First-principles data

tetragonal Zn₄Co₄Nb (I4/mmm) by r²SCAN → average volume per atom 12.9 Å3/atom
K4Pd3S2 (P-3m1) by r²SCAN → average volume per atom 24.8 Å3/atom